r²SCAN run on cubic CoSi2 [No. 225], CaF2-type, [100] compression, all other stresses relaxed to zero (remark: past the first instability in r2SCAN) finished: strain energy (at 14% compressive strain) = 203.9 meV/atom, strain energy (at 16% compressive strain) = 292.5 meV/atom, strain energy (at 18% compressive strain) = 406.8 meV/atom, strain energy (at 20% compressive strain) = 552.1 meV/atom, strain energy (at 22% compressive strain) = 734.0 meV/atom, strain energy (at 24% compressive strain) = 958.3 meV/atom
r²SCAN run on GaN [No. 186], ordered alloy with aluminum at a site fraction x = 1/2 on the gallium sublattice, hexagonal wurtzite, P3m1-symmetric GaAlN2 cell with no net charge, containing pure Al (0001) atomic layers, stretched along [0001], free of lateral and shear stress finished: strain energy (at 15% tensile strain) = 238.8 meV/atom, strain energy (at 16.2% tensile strain) = 270.1 meV/atom, strain energy (at 17.5% tensile strain) = 299.9 meV/atom
r²SCAN run on Si [No. 227], ordered alloy with magnesium at a site fraction x = 1/16 on the silicon sublattice, cell formula Si15Mg, SG F-43m, charge 0, shear plane (111), shear direction [11-2], other σ_ij = 0 finished: strain energy (at 42% shear strain) = 252.2 meV/atom
r²SCAN run on AlN [P63mc], ordered alloy with B on 1 of 6 Al sites, wurtzite structure, neutral Al5BN6 cell of symmetry P31m, in tension along [0001], other stresses relaxed finished: strain energy (at 8.8% tensile strain) = 81.9 meV/atom
r²SCAN run on trigonal SiO2 [No. 152], α-quartz form, balanced biaxial tensile strain parallel to (10-10), with Poisson relaxation along the normal finished: strain energy (at 14% biaxial strain) = 233.3 meV/atom, strain energy (at 16% biaxial strain) = 315.1 meV/atom, strain energy (at 18% biaxial strain) = 407.6 meV/atom, strain energy (at 20% biaxial strain) = 509.8 meV/atom, strain energy (at 22% biaxial strain) = 620.4 meV/atom, strain energy (at 22.5% biaxial strain) = 649.1 meV/atom
r²SCAN run on Ge [Fd-3m], in compression along [110], other stresses relaxed finished: strain energy (at 0.8% compressive strain) = 0.6 meV/atom, strain energy (at 2% compressive strain) = 3.9 meV/atom, strain energy (at 4% compressive strain) = 16.6 meV/atom, strain energy (at 6% compressive strain) = 39.2 meV/atom, strain energy (at 8% compressive strain) = 72.8 meV/atom, strain energy (at 10% compressive strain) = 117.6 meV/atom
r²SCAN run on cubic Ta [No. 229], one-dimensional strain normal to (110), laterally clamped finished: strain energy (at 1.2% tensile strain) = 2.3 meV/atom, strain energy (at 3% tensile strain) = 14.3 meV/atom, strain energy (at 6% tensile strain) = 54.1 meV/atom